{"compound": "tetragonal Ca4GeTe5", "space_group": "I4, no. 79", "method": "r2SCANh", "calculated bandgap energy [eV]": 2.64}
{"compound": "Mn3Rh2Pt", "space_group": "P-3m1", "method": "PBEsol+DMFT", "calculated bandgap energy [eV]": 0.00}
{"compound": "triclinic AlAs2GaInSb", "space_group": "P1, no. 1", "method": "DFT-PBEsol", "remark": "doubtful: it relaxed to a cell whose proportions differ from the given one's by over 8%", "calculated bandgap energy [eV]": 0.30}
{"compound": "rhombohedral Bi2PbPo4", "space_group": "R-3m, no. 166", "method": "HISS", "calculated bandgap energy [eV]": 0.36}
{"compound": "tetragonal Al2HfTi2 (100) surface", "space_group": "P4/mbm, no. 127", "system": "thickness t = 3.7 Å", "method": "DFT-HSE06", "calculated bandgap energy [eV]": 0.00}
{"compound": "monoclinic Ir3Zn7 (010) surface", "space_group": "C2/m, no. 12", "system": "thickness t = 7.7 Å", "method": "optB88-vdW", "calculated bandgap energy [eV]": 0.00}
{"compound": "Ni5Ge", "system": "(100) film, about 11 Å thick, with Pd for the outermost Ni", "method": "DFT-r2SCAN", "calculated bandgap energy [eV]": 0.00}
{"compound": "1T-PtS2", "space_group": "P-3m1", "method": "rev-vdW-DF2", "calculated bandgap energy [eV]": 0.21, "measured": "band gap 0.95 eV (layer-type structure)"}
{"compound": "monoclinic AuCu2NiSn2 (100) surface", "space_group": "C2/m, no. 12", "system": "thickness t = 19.5 Å", "method": "HSE03", "calculated bandgap energy [eV]": 0.00}
{"compound": "orthorhombic Pt2Se2Y7 (010) surface", "space_group": "Imm2, no. 44", "system": "thickness t = 15.1 Å", "method": "DFT-HSE06", "calculated bandgap energy [eV]": 0.00}
{"compound": "monoclinic Se5TaTeZr2", "space_group": "Cm, no. 8", "system": "freestanding sheet, 2 layers thick", "method": "r2SCAN+D3(BJ)", "calculated bandgap energy [eV]": 0.00}
{"compound": "Cs3KLi2Sb2", "space_group": "Pm", "method": "r2SCANh", "calculated bandgap energy [eV]": 1.67}
{"compound": "Ta5Mo4Pt", "space_group": "P4/mmm", "system": "(101) surface, 9.5 Å film", "method": "optB88-vdW", "calculated bandgap energy [eV]": 0.00}
{"compound": "Al3Pt2", "system": "(11-20) thin film, roughly 8 angstroms thick", "method": "DFT-PBEsol", "calculated bandgap energy [eV]": 0.00}
{"compound": "trigonal I6Mg2Mn", "space_group": "P-31m, no. 162", "system": "freestanding sheet, 2 layers thick", "method": "HISS", "calculated bandgap energy [eV]": 4.50}
{"compound": "monoclinic CaN4NaTa2", "space_group": "P2/m, no. 10", "method": "DFT-r2SCAN", "calculated bandgap energy [eV]": 0.00}